First-principles data

Calculations on the reaction Rh(C2H4)2(Cp)* → Rh(C2H4)2* + (Cp)* on Rh(111) precovered with 3.8 NH per nm² (surface cell area 1.57 nm²) with optB88-vdW//rev-vdW-DF2 (remark: the same calculation in rev-vdW-DF2 missed its lab check on clean surfaces' barriers; only an estimate, as no saddle converged) yield a reaction barrier measured from the adsorbed reactant of 0.92 eV.